First-principles data

1. CaMg₂LaAg₄ (R3̄m): r2SCAN meta-GGA D(E) averaged from about 0.4 eV below to about 0.4 eV above E_F 0.543 states/eV per atom
2. LaPtInGa₂ (P4/nmm): r2SCAN meta-GGA D(E) averaged from about 0.2 eV below to about 0.2 eV above E_F 0.407 states/eV per atom
3. TiMo₂Si₅Ge (C2): DFT-LDA (remark: doubtful: it includes the strain energy of another functional's geometry) ΔH_mix relative to TiMo₂Ge₆ (C222) and TiMo₂Si₆ (C222) 12.74 meV per atom
4. AcSCl(110) surface (F4̄3m), 7.4 Å film: DFT (PBEsol) ionization energy 4.7 eV
5. Ta₂WS₅Se (Cm), 2D sheet, 2 layers: r2SCAN+rVV10 D(E) averaged from about 0.2 eV below to about 0.2 eV above E_F 0.540 states/eV per atom
6. TiPd5Sb (P4/mmm), neutral Ti vacancy, 28-atom cell: DFT (PBEsol) D(E) averaged from about 0.4 eV below to about 0.4 eV above E_F 0.335 states/eV per atom
7. Co₃Si (P6₃/mmc), substitutional Cd on the Co site (CdCo), 1 in 18: MACE-MPA-0 (machine-learned potential) ΔE_sub 2.2 eV
8. Ru₂GaP (P4/mmm), neutral Ga vacancy defect (VGa), 32-atom cell: r2SCAN meta-GGA average outward breathing displacement of the defect's nearest neighbours -0.027 Å, largest displacement of a host atom 0.140 Å